Computed values

[r²SCAN] Si: silicon with 1 C, 2 O and 1 H added, and 1 Si removed, structure 3b3952: ΔE vs. initial structure = -1.97 eV